Computed values

We ran SCAN on Mg2ZrPbO6 [R3] (+3% biaxial strain in the (0001) plane, other dimensions held) and found that its conduction-band effective mass is 0.55 m0.
We ran r2SCAN+D3(BJ) on AgCN [R3m] (+1% biaxial strain in the (11-20) plane) (remark: doubtful: it relaxed to a cell whose proportions differ from the given one's by over 8%) and found that its conduction-band effective mass is 0.60 m0.
We ran r²SCAN on triclinic Ag₂HgGeSe₂Te₂ [#1] (remark: doubtful: the gap is so narrow that the bands may be inverted) and found that its conduction-band effective mass is 0.19 m0.
We ran r2SCAN+rVV10 on CdSn2O2Cl2 [C2/m] and found that its conduction-band effective mass is 0.48 m0.
We ran PBEsol on tetragonal SrCu₂SiS₄ [#112] (under 6 GPa) (remark: doubtful) and found that its conduction-band effective mass is 0.30 m0.
We ran M06-SX on tetragonal Rb₃AlF₆ [#87] and found that its conduction-band effective mass is 0.49 m0.
When orthorhombic PbAg₂GeO₄ [#23] (under 16 GPa) is calculated with HSE06 (remark: doubtful), the conduction-band effective mass is 0.64 m0.
We ran HSE06+D3(BJ) on C16H12O2Se9 [P-1] (remark: doubtful) and found that its conduction-band effective mass is 7.01 m0.
When AgAlSiTe4 [I-4] (+2.4% uniaxial strain along [001]) is calculated with LDA, the conduction-band effective mass is 0.50 m0.
When orthorhombic MgHg₂Zn₃Te₆ [#25] (under 2 GPa) is calculated with HLE17, the conduction-band effective mass is 0.11 m0.
We ran HLE17 on cubic CO₂ [#205] (+1.5% axial strain in the [110] direction) and found that its conduction-band effective mass is 0.82 m0.
When rhombohedral InGa₂Al₃Sb₆ [#146] is calculated with PBEsol (remark: doubtful: the gap is so narrow that the bands may be inverted), the conduction-band effective mass is 0.04 m0.